Calculations on tetragonal ZnMnZr2 (P4/mmm, tetragonal) with N12-SX yield a computed band gap of 0.00 eV.
Calculations on Y2MnZrS6 (R3) (spins parallel) with DFT-HSE06 yield a computed band gap of 2.29 eV.
With PBE0, we obtain for triclinic CdGePSb (P1, triclinic) (ordering with P1 symmetry, 58% of pairs unlike) a computed band gap of 1.13 eV.
With SCAN, we obtain for Al3B5N5As3 (P3m1) a computed band gap of 0.00 eV.
With BLYP, we obtain for HgMg2SeTe2 (C222) a computed band gap of 0.40 eV.
With DFT-HSE06, we obtain for monoclinic Sn8S4SeTe3 (C2/m, monoclinic) (under uniaxial strain of +2% in the [001] direction) a computed band gap of 0.00 eV.
With HISS, we obtain for cubic Co5Zr (F-43m, cubic) a computed band gap of 0.00 eV.
Calculations on Ni3Sb2 (Ibam) (-1% biaxial strain in the (001) plane) with DFT-PBEsol yield a computed band gap of 0.00 eV.
Calculations on monoclinic In4B2N4AsP (Cm, monoclinic) with DFT-HSE06 yield a computed band gap of 0.43 eV.
Calculations on orthorhombic selenium dioxide (SeO2) (Pmc2_1, orthorhombic) (at 1 gigapascals) with B1WC yield a computed band gap of 5.09 eV.
Calculations on V2MoSi2 (P4/mbm) with BEEF-vdW yield a computed band gap of 0.00 eV.
With DFT-HSE06, we obtain for cubic CoPtZrHf (F-43m, cubic) a computed band gap of 0.00 eV.
Calculations on monoclinic Pd4Mn3 (C2/m, monoclinic) with PBEsol+DMFT (remark: not the ground state) yield a computed band gap of 0.00 eV.
With SOGGA, we obtain for triclinic Sc4CSeS2 (P-1, triclinic) a computed band gap of 0.00 eV.
Calculations on orthorhombic KCO2H (Cmcm, orthorhombic) with DFT-r2SCAN yield a computed band gap of 4.74 eV.
With rev-vdW-DF2, we obtain for trigonal SnHfS2Se2 (P-3m1, trigonal) a computed band gap of 0.60 eV.
Calculations on monoclinic HgSb2SeSCl2 (Cm, monoclinic) with AM05 yield a computed band gap of 0.80 eV.
Calculations on triclinic GaAl3P4S12Se4 (P1, triclinic) (under biaxial strain of -1% in the (001) plane) with DFT-HSE06 yield a computed band gap of 3.07 eV.
With DFT-HSE06, we obtain for Mg2LaSbO6 (R3) a computed band gap of 4.91 eV.
Calculations on rhombohedral ZrLa2PbO6 (R32, rhombohedral) with DFT-PBEsol yield a computed band gap of 1.78 eV.
With DFT-HSE06, we obtain for tetragonal MoGd2O2 (I4/mmm, tetragonal) a computed band gap of 0.00 eV.
Calculations on Sr2UMgO6 (Fm-3m) with PBEsol+U yield a computed band gap of 3.37 eV.
With HSE06+D3(BJ), we obtain for ZrSn2Se6 (P-31c) (on the lattice of ZrSn2S6) a computed band gap of 0.66 eV.
Calculations on orthorhombic Sn2Pb5Se7 (Immm, orthorhombic) (ordering with Immm symmetry, 43% of pairs unlike) with HSE12s yield a computed band gap of 0.26 eV.